Benchmark for K2FeO4 (Pnma)

Density: lab: 2.829 g/cm³ | calculated: HSE06 2.78 g/cm³; r2SCAN 2.89 g/cm³; r2SCAN+U 2.89 g/cm³; r2SCANh 2.91 g/cm³
Formation energy: lab: -1027 kJ/mol, or -1.521 eV/atom (formation enthalpy) | calculated: r2SCAN -1.563 eV/atom; HSE06 -1.257 eV/atom; r2SCANh -1.463 eV/atom; r2SCAN+U -1.404 eV/atom